Simulation summary

Crystal  Symmetry  Theory  K_0 [GPa]
orthorhombic AuTa  Cmcm  DFT (PBEsol)  213
Sc3SbBi2  P-3m1  HSE06 hybrid DFT  67